Crystal & Case & Functional & Remark & Effective screening length of the metal–ferroelectric interface [Å] \\
\hline
shorted metal-ferroelectric-metal structure of Pca2_1 Hf$_{0.5}$Zr$_{0.5}$O$_2$(001) with Mo(110) as top and bottom electrodes & 8 cation planes thick, ordered alloy, bcc Mo strained to fit the film, abrupt single-domain model, polarization counted from cubic fluorite, with Ti in place of the metal of the electrode's first plane at its top interface, at the top electrode & r2SCAN+rVV10 & this method missed its lab check; a band edge is near the Fermi level in r2SCAN+rVV10, so carriers may spill into the film; includes any change in the interface's bonding & 0.066 \\